DFT results

formula  space group  theory  result
CaPdCuGe₂  I4̄m2  r²SCAN  mean Bader charge (Ca) 1.43 e; mean Bader charge (Pd) -0.67 e; mean Bader charge (Cu) -0.09 e; mean Bader charge (Ge) -0.34 e
Hf₄C₂SbS  P6̄m2  r²SCAN  mean Bader charge (Hf) 1.77 e; mean Bader charge (C) -2.28 e; mean Bader charge (Sb) -1.11 e; mean Bader charge (S) -1.43 e
CeP₂  Cc  r²SCAN  mean Bader charge (Ce) 1.66 e; mean Bader charge (P) -0.83 e
C10H20N6NiO8S2  P-1  r²SCAN+rVV10  mean Bader charge (Ni) 0.72 e; mean Bader charge (C) 0.88 e; mean Bader charge (O) -1.27 e; mean Bader charge (N) -1.02 e; mean Bader charge (H) 0.34 e; mean Bader charge (S) -0.07 e